Cs2UI4Br2 in I4/mmm by r²SCAN → net magnetization 0.22 Bohr magnetons per atom
CrRh(110) surface in P4/mmm, 5.5 Å thick by PBEsol (remark: doubtful) → net magnetization 0.54 Bohr magnetons per atom
Sc2FePt, (110) film, about 11 Å thick by PBEsol → net magnetization 0.20 Bohr magnetons per atom
MnNi3Ga in C2/c, (001) surface, 8.2 Å film by HSE06 → net magnetization 1.16 Bohr magnetons per atom
Fe$_{5}$GaTi$_{4}$(110) surface in P4/mmm, 4.1 Å thick by PBEsol (remark: doubtful) → net magnetization 0.43 Bohr magnetons per atom
Co$_{2}$Ni$_{7}$(11$\bar{2}$0) surface in P$\bar{3}$1m, 4.2 Å thick by HSE12 (remark: doubtful: the run may have ended in a false, metastable or unconverged electronic or spin state) → net magnetization 1.21 Bohr magnetons per atom
Au$_{2}$CuTi(110) surface in P4/mmm, 8.4 Å thick by LDA → net magnetization 0.14 Bohr magnetons per atom
Ru2IrRhCo5Pt in Cm by vdW-DF-C09 → net magnetization 0.65 Bohr magnetons per atom
Co$_{2}$NbTe$_{3}$ in P2$_{1}$/m by HSEsol → net magnetization 0.49 Bohr magnetons per atom
Cs$_{2}$F$_{6}$RuTl(110) surface in Fm$\bar{3}$m, 9.8 Å thick by r2SCAN+D3(BJ)-ATM → net magnetization 0.10 Bohr magnetons per atom
Ir$_{6}$MnTi$_{5}$(001) surface in P2/m, 13.2 Å thick by r²SCAN (remark: not the ground state) → net magnetization 0.33 Bohr magnetons per atom
F$_{6}$NaRb$_{2}$Ru(110) surface in Fm$\bar{3}$m, 9.0 Å thick by r2SCAN+D3(BJ) → net magnetization 0.10 Bohr magnetons per atom